Within harmonic transition-state theory on rev-vdW-DF2, the RuO<sub>3</sub>(OH) + H → RuO<sub>3</sub> + H<sub>2</sub>O reaction with all species adsorbed on Al/Ru-terminated RuAl(110) (remark: this method missed its lab check on barriers; the saddle is only one stage's, and another may be higher; DFT didn't follow the whole path) is found to have a base-10 logarithm of the per-site forward rate constant in s⁻¹ at 200 °C and unit coverages of -1.7, a base-10 logarithm of the per-site forward rate constant in s⁻¹ at 300 °C and unit coverages of 0.8, a base-10 logarithm of the per-site forward rate constant in s⁻¹ at 400 °C and unit coverages of 2.5 and a log10(k<sub>rev</sub>/s⁻¹) at 300 °C, per site at unit coverages of 6.7.
Within ωB97M-V//ωB97X-D3(BJ), gas-phase CH<sub>4</sub> activation by Pt(CH<sub>3</sub>)<sub>2</sub>(CO)<sub>2</sub> through oxidative addition to yield PtH(CH<sub>3</sub>)<sub>3</sub>(CO)<sub>2</sub> is found to have an Eckart tunnelling correction κ for the highest-energy TS at 100 °C of 2, an Eckart tunnelling correction κ for the highest-energy TS at 200 °C of 1.5, an Eckart tunnelling correction κ for the highest-energy TS at 300 °C of 1.3 and an Eckart tunnelling correction κ for the highest-energy TS at 400 °C of 1.2.
A Ga atom (bonded to 4 O; 3.78 Å from the defect) at an O vacancy with one H 2.8 Å away (charge -1; as H on metal; the missing O was bonded to 2 Ga and 1 Zn; the metals nearest to the vacant site are Ga at 1.5 Å, Zn at 1.9 Å, Ga at 2.1 Å, Zn at 3.3 Å and Ga at 3.4 Å) in amorphous gallium zinc oxide with an atomic Ga:Zn ratio of 1:1 was studied in DFT-r2SCAN (remark: not checked against measurements; a learned potential made the glass; metals trap two of the electrons; without the cell's charged background, about 0.2 eV higher per unit of positive charge; with the core hole its sign may differ), where its initial-state Ga 1s core-level shift (CLS) from the mean Ga binding energy in the defect-free film equals 0.07 eV and its initial-state contribution to the Ga 1s binding energy shift, referenced to the same atom with no defect present equals -0.03 eV.
An O vacancy (charge 0; 2.7 Å into the amorphous SiO2 from the interface at the N face (000-1) of GaN; nearest its centre are Si at 0.9 Å, Si at 1.7 Å and O at 1.8 Å) in a stack of SiO<sub>2</sub> on the polar planes of GaN was studied in PBEsol on HSE06 geometries (remark: atoms' shifts narrowly missed their lab check; one small model of the interface), where its initial-state N 1s BE with the defect minus that without it, for one atom 3.7 Å from the defect center equals -1.71 eV, its initial-state Si 2p BE with the defect minus that without it, for one atom 3.8 Å from the defect center equals 0.55 eV, its initial-state O 1s BE with the defect minus that without it, for one atom 4.0 Å from the defect center equals -0.06 eV and its initial-state Ga 2p BE with the defect minus that without it, for one atom 4.1 Å from the defect center equals 0.22 eV.
The band of the Si-H stretch of SiH bonded to three Si (4 modes per cell) beside the reacting site before the step GeCl4(g) → GeCl3* + Cl* (at two bonded surface atoms (bare Si and bare Si)) on otherwise H-covered Si(110) (1.3 nm² cell) was studied in DFT-PBEsol, where its bond length averaged over the stretching bonds equals 1.509 angstrom.
Within PBEsol on HSE06 geometries, Be on B's site next to C on B's site in h-BN (P63/mmc) (at the measured lattice, charge -1, spin 1/2, about Cs symmetry, nucleus: C with 3 N at 1.36 to 1.42 Å, part of the defect and with the most spin) is found to have an A<sub>iso</sub>(¹³C) of 38.6 MHz, an anisotropic ¹³C HFC A<sub>aniso</sub> (A∥ = A<sub>iso</sub> + 2A_aniso) of 50.2 MHz and a site spin magnetisation (Voronoi-cell integration) of 0.401 electrons.
A germanium–fluorine defect pair (Ge<sub>Si</sub>–F<sub>C</sub>) in 4H-silicon carbide (4H polytype, charge +3, on the C site with 4 Si at 1.88 to 1.90 Å and the Si site with 4 C at 1.89 to 1.90 Å) was studied in DFT-r2SCAN (remark: such values missed their lab check), where its C 1s XPS binding energy shift from the pristine host (initial-state approximation, one atom 2.3 Å away from the defect center) equals 1.60 eV, its initial-state C 1s core-level shift (CLS) in binding energy vs. pristine bulk, mean over 2 atoms 2.4 Å from the defect centre equals 1.66 eV, its Si 2p XPS binding energy shift from the pristine host (initial-state approximation, one atom 2.6 Å away from the defect center) equals 2.13 eV, its initial-state Si 2p core-level shift (CLS) in binding energy vs. pristine bulk, mean over 2 atoms 2.8 Å from the defect centre equals 2.08 eV, its initial-state C 1s core-level shift (CLS) in binding energy vs. pristine bulk, mean over 2 atoms 3.2 Å from the defect centre equals 1.29 eV and its initial-state C 1s core-level shift (CLS) in binding energy vs. pristine bulk, mean over 2 atoms 3.3 Å from the defect centre equals 1.51 eV.
the surface reaction CH<sub>3</sub>CH<sub>2</sub>CH<sub>2</sub>C* → CH<sub>3</sub>CH<sub>2</sub>CHC* + H* over η2-CuAl(001) (Al/Cu termination, b < c < a setting) was studied in optB88-vdW//rev-vdW-DF2 (remark: not checked against measurements), where its ΔE<sub>rxn</sub> (species adsorbed separately) equals 0.47 eV.
An O atom (of a hydroxyl; neighbours In at 2.16 Å (which has 6 O), In at 2.17 Å (5 O), In at 2.33 Å (5 O); H at 0.990 Å; 0.99 Å from the defect) at interstitial H (charge +1; as a hydroxyl; nearest metals In at 2.6 Å, In at 2.6 Å, In at 2.7 Å, Zn at 2.8 Å and Zn at 2.9 Å) in amorphous In-Zn oxide (In:Zn = 2:1) was studied in r2SCAN ΔSCF (remark: a learned potential made the glass; without the cell's charged background, about 0.2 eV higher per unit of positive charge), where its E<sub>B</sub>(O 1s) − ⟨E<sub>B</sub>(O 1s, defect-free film)⟩ equals 1.97 eV.
Al(CH<sub>3</sub>)<sub>3</sub> on the (111) surface of rhodium precovered with 11.9 aluminum atoms per nm² (1.01 nm² cell) was studied in rev-vdW-DF2 (remark: an adsorbed state may be short-lived; the search may have missed a lower arrangement of the layer), where its adsorbate net charge from Bader charge analysis equals -0.16 e, its Δφ on adsorption equals 0.18 eV and its maximum harmonic vibrational wavenumber of the adsorbate equals 3002 1/cm.
Within ωB97M-V//ωB97X-D3(BJ), the gas-phase dissociative electron attachment e⁻ + Ge(Me-amd)2 → Ge(Me-amd)⁻ (rearranged) + Me-amd (Me-amd: N,N'-dimethylacetamidinato) (remark: not checked against measurements) is found to have a 0 K thermochemical threshold energy of 3.10 eV.
Within rev-vdW-DF2, a 3-atom gold nucleus on the clean InP(110) surface (lowest form found, unreacted with the surface) (remark: the same calculation in r2SCAN+rVV10 missed its lab check) is found to have a −E<sub>form</sub> per atom of the adsorbed cluster, relative to isolated adatoms (positive = stable) of 0.49 eV, a detachment energy of one atom to an isolated adatom of 0.49 eV, an excess energy per atom relative to the bulk metal of 0.52 eV and an E<sub>bind</sub> per atom, free-atom reference (positive = stable) of 2.85 eV.
the reaction Ni(acac)2* → Ni(acac)* + acac* on Ni/Si-terminated NiSi(111) precovered with 3.9 CH3 per nm² (1.54 nm² cell, acac: acetylacetonate) was studied in harmonic transition-state theory on optB88-vdW//rev-vdW-DF2 (remark: the same calculation in rev-vdW-DF2 missed its lab check on clean surfaces' barriers; the path may rise further; a lower path may have been missed; any barrier to entering the layer is left out; only an estimate, as no saddle converged; may be too fast, as any rise to the separated fragments isn't counted; DFT didn't follow the whole path), where its log10 of the unblocked reaction probability per gas-surface encounter at 300 °C (no blocking by the layer) equals 0.0.
Within B3LYP-D4/C-PCM, the reaction of HF with Ge(SiH<sub>3</sub>)(OH)<sub>2</sub>–SiH<sub>3</sub> (model compound for SiGe) that cleaves the Ge–Si linkage in aqueous solution (4 further explicit waters, etchant at 1 mol/L, direct path with no adduct) (remark: this method missed its lab check; ωB97M-V's barriers for Ge and SiGe are far above those from measured etch rates) is found to have a G(top) − G(bottom) at 25 °C for the two points that set the ωB97M-V barrier of 152.4 kJ/mol.
A Zn atom (neighbours O at 1.95, 2.02 and 2.03 Å; H at 1.75 Å; nearest metal In at 2.93 Å; 1.74 Å from the defect) at an O vacancy holding one H (charge -1; as H on metal; the missing O was bonded to 1 In and 3 Zn; nearest metals Zn at 1.7 Å, Zn at 1.9 Å, In at 2.0 Å, Zn at 2.1 Å and Zn at 3.3 Å) in amorphous InGaZnO_x (In/Ga/Zn molar ratio 3/1/2) was studied in LAK on r2SCAN geometries (remark: such values missed their lab check; a learned potential made the glass; it may ionize in a larger cell; metals trap two of the electrons, and in HSE06 such forms are almost never as stable as charge +1), where its ⁶⁷Zn quadrupole coupling constant (C_Q) equals -15.5 MHz and its EFG asymmetry parameter η equals 0.85.
Within r2SCAN+rVV10, lone magnesium adatom on suspended monolayer 1H-MoSe<sub>2</sub> with one oxygen dopant replacing an Se atom of the upper face (where it lands from below) is found to have a q<sub>Bader</sub>(Mg) of 0.73 e, a local magnetic moment on the Mg atom from Hirshfeld partitioning of 0.00 μ_B, a total spin moment of the cell of 0.0 μ_B and a minimum Mg–Se distance of 2.86 angstrom.
Within DFT-HSE06, a vacancy–hafnium defect pair (V<sub>Ga</sub>–Hf<sub>In</sub>) in IGZO (InGaZnO<sub>4</sub>) (P2/m) (with its cations ordered, on the In site with 6 O neighbours at a mean 2.19 Å, net spin 0 μB at charge +2 and 1 μB at charge +1, in a metastable form at charge +2 and +1) (remark: the same atoms are lower as another defect; the spin is unsure; may be a broken-symmetry spin state; the carrier changes its orbital on the way; such barriers missed their lab check, and real ones can be far lower) is found to have a ΔE<sub>b</sub> for h⁺ capture (Marcus), initial charge state +1 of 0.03 eV.
Within HSE06 + transition-state theory with a kT/h prefactor, an O vacancy near the interface of orthorhombic Hf<sub>0.5</sub>Zr<sub>0.5</sub>O<sub>2</sub>(100) on amorphous SiO<sub>2</sub> (3.0 Å into the orthorhombic Hf0.5Zr0.5O2 from interface 1, total charge +2, reaction: H in the O vacancy + H on a nearby anion → the vacancy + H2) (remark: one path at one site in one model; the reactants have a lower arrangement; not checked against measurements) is found to have a log10(k<sub>forward</sub> [s⁻¹]), ZPE included, at 125 °C of 6.7 and a log10(k<sub>forward</sub> [s⁻¹]), ZPE included, at 400 °C of 9.5.
Within PBEsol on rescaled r2SCAN geometries, a freestanding 0.73-nm-thick (100)-oriented thin film of AlPt (P2<sub>1</sub>3) (6 atomic layers, both faces Al/Pt-terminated and cut 0.92 Å above the next Al/Pt layer, with 4.2 H atoms/nm² adsorbed in an ordered layer on the top face, 300 K, current along the less conductive in-plane <100> axis) (remark: not checked against measurements) is found to have a G<sub>ball</sub>/W of 3.09 G₀/nm, a ballistic conductance normalised to cross-sectional area of 0.328 ×10¹⁵ S/m², a Sharvin conductance per unit area relative to the bulk value of 1.57, a ratio of electrical conductivity to that of the bulk for a common constant relaxation time of 1.37 and a ballistic conductance ratio G/G<sub>clean</sub> (same crystallographic direction) of 0.684.
fcc Ir Σ5 (310)[001] symmetric tilt grain boundary with O segregant (interstitial, 1.07 solute atoms per nm²) was studied in DFT-r2SCAN, where its grain boundary expansion relative to the clean boundary, measured along the boundary normal equals 0.07 angstrom.
An ordered monolayer of the alcohol C10H5F17O (R-OH → RO* + ½ H2, R = 1H,1H,2H,2H-perfluorodecyl) on bare Cu(100) was studied in BEEF-vdW on rev-vdW-DF2 geometries (remark: this kind of calculation missed its lab check), where its packing density with the lowest energy per molecule among 2.25, 2.63 and 3.16 equals 3.16 molecules/nm².
Within DFT-HSE06, a single silicon vacancy near the boundary between SiO<sub>2</sub> and (001) Si<sub>0.75</sub>Ge<sub>0.25</sub> epitaxially strained to Si (5.0 Å into the Si0.75Ge0.25 from interface 1, at a site bonded to 1 Ge + 3 Si) (remark: one site in one model; shallow levels aren't counted; a nearby site is lower; a lower state of another sort isn't counted) is found to have a stable charge state at the VBM of Si<sub>0.75</sub>Ge<sub>0.25</sub> of 1 e and a q(E<sub>F</sub> = E<sub>CBM</sub>), Si<sub>0.75</sub>Ge<sub>0.25</sub> of -2 e.
Within r2SCAN+rVV10, antipolar orthorhombic Pbca Hf<sub>0.5</sub>Zr<sub>0.5</sub>O<sub>2</sub> with 3.12% uncompensated O vacancies on the O sites (clamped to the polar phase's (111) plane at +2% biaxial strain, in its own lowest orientation, one quasi-random Hf16Zr16O62 cell) is found to have an average Bader charge of Hf of 2.72 e, an average Bader charge of Zr of 2.55 e and an average Bader charge of O of -1.36 e.
Within rev-vdW-DF2, N adsorbed on Co/Si-terminated CoSi(100) (1.3 N atoms/nm², most stable site) is found to have a height h of N above the top atoms of the bare surface of 0.55 angstrom, a nearest-neighbor N–Si distance of 1.72 angstrom, a nearest-neighbor N–Co distance of 2.05 angstrom and a q<sub>Bader</sub>(N) of -1.82 e.
Within DFT-HSE06, As on N's site next to Mg on Ga's site in wurtzite GaN (P63mc) (charge 0, spin 1/2, about C3v symmetry, nucleus: Mg with 4 N at 1.99 to 2.46 Å and 1 As at 2.52 Å, part of the defect, 2.52 Å from the atom with the most spin) (remark: the isotropic part lacks core polarization) is found to have a ²⁵Mg Fermi contact term a<sub>iso</sub> of 5.84 MHz and an anisotropic ²⁵Mg hyperfine coupling constant b (A∥ = a + 2b) of -1.64 MHz.
water-induced Ti–O bond scission in aqueous Ti(OH)<sub>3</sub>-OTi(OH)<sub>3</sub> (a molecular model of TiO<sub>2</sub>) (1 further explicit water, in pure water, hydrolysis) was studied in ωB97M-V/SMD//B3LYP-D4 (remark: this method missed its lab check; the metal has fewer neighbors than in many solids, so may react far more easily than its film; the metal may hold too few waters; ωB97M-V's barriers on metals are below measured ones; forms with a further bridge, which can be much lower, were left out), where its effective activation Gibbs energy at 25 °C (maximum rise above the lowest preceding minimum, reactants included) equals 43.7 kJ/mol and its log10(k<sub>Eyring</sub>/s⁻¹) per bond at 25 °C in pure water equals 5.1.
Within LAK ΔSCF on r2SCAN geometries, the nearest metal to an H on metal at interstitial H (charge -1) in amorphous InGaZnO_x (In/Ga/Zn molar ratio 5/1/6) (remark: not checked against measurements; a learned potential made the glass; without the cell's charged background, about 0.2 eV higher per unit of positive charge; some sites include a lasting rearrangement of the glass; most sites probably have a lower form) is found to have a chemical shift of the Zn 2p binding energy with respect to its average in the defect-free film, averaged over the 14 Zn atoms bound to 3 O and 1 H of 0.11 eV and a chemical shift of the Zn 2p binding energy with respect to its average in the defect-free film, averaged over the 4 Zn atoms bound to 4 O and 1 H of 0.03 eV.
An ordered monolayer of the phosphonic acid C4H11O3P (R-PO(OH)2 → RPO3H* + H*, R = butyl, H* on a surface anion) on bare (100)-oriented MgO surface (3.79 molecules per nm², 1 per cell) was studied in r2SCAN+rVV10 on rev-vdW-DF2 geometries (remark: not checked against measurements), where its ΔE<sub>rxn</sub> per molecule (vs uncoated surface + gas, negative if favourable) equals -2.73 eV.
One impact of a neutral 15 eV Ar atom on bare a-Al<sub>2</sub>O<sub>3</sub> (incident along the normal, aimed at a point 0.1 Å from the highest atom, which is O, on a line that passes 0.10 Å from O at the top and 1.49 Å from Al 0.5 Å below the top, slab at 0 K, at the moment of the greatest force on the projectile) was studied in DFT-r2SCAN (remark: not checked against measurements; one trajectory, not a mean; a learned potential made the glass), where its potential energy relative to the slab at rest and the projectile at infinity equals 5.46 eV.
the gas-phase reaction Cr(iPr-amd)3 + H2O → Cr(OH)(iPr-amd)2 + HiPr-amd (iPr-amd: N,N'-diisopropylacetamidinato) was studied in transition-state theory on r2SCAN-D4//PBE0-D3(BJ) (remark: not checked against measurements; the saddle lies below the separated products; the barrier from the reactants' complex may be much higher), where its log10(k′/s⁻¹), with k′ the pseudo-first-order rate constant at 100 Pa co-reactant and 400 °C equals -2.5.
Strontium at the hafnium position (Sr<sub>Hf</sub>) in polar orthorhombic hafnium oxide (Pca2<sub>1</sub>) (net spin 2 μB at charge +2 and 1 μB at charge +1, in a metastable form at charge +1) was studied in DFT-HSE06 (remark: the same atoms are lower as another defect; the host itself traps this carrier about as well), where its ε(+2/+1) − E<sub>v</sub> equals 0.61 eV and its E<sub>c</sub> − ε(+2/+1) equals 5.47 eV.
ZrO<sub>2</sub>, polar orthorhombic phase (Pca21) ((101) film at -1% biaxial strain, uniform polarization reversal through the tetragonal structure) was studied in DFT-r2SCAN (remark: the same calculation in r2SCAN+rVV10 missed its lab check; real films switch at far lower fields), where its intrinsic E<sub>c</sub> from the steepest slope of the path (forward) equals 10.3 MV/cm and its intrinsic E<sub>c</sub> from the steepest slope of the path (backward) equals 10.3 MV/cm.